Computed values

At the DFT-HSE06 level, Ge_Si–Al_Si in alpha-quartz O₂Si (charge 0, spin 1/2, about C1 symmetry, nucleus: O with 1 Si at 1.59 Å and 1 Al at 1.69 Å, 2.72 Å from the atom with the most spin) (remark: HSE06, which gave the structure, may spread the hole too far) shows an isotropic ¹⁷O hyperfine coupling a of -2.94 MHz, an axial ¹⁷O hyperfine coupling b (A∥ = a + 2b) of -9.46 MHz, a quadrupole coupling eQVzz/h of ¹⁷O of -3.43 MHz, a field-gradient asymmetry η of 0.57, a net spin on the atom (in its Voronoi cell) of 0.054 electrons and a net s spin on the atom (in its PAW sphere) of 0.001 electrons. At the PBEsol on HSE06 geometries level, Hᵢ in monoclinic HfO₂ (charge 0, spin 1/2, about C1 symmetry, nucleus: O with 3 Hf at 2.04 to 2.14 Å and 1 H at 2.20 Å, 2.2 Å from the atom with the most spin) (remark: this charge is never the stable one) shows an isotropic ¹⁷O hyperfine coupling a of -14.4 MHz, an axial ¹⁷O hyperfine coupling b (A∥ = a + 2b) of -11.0 MHz and a net spin on the atom (in its Voronoi cell) of 0.069 electrons.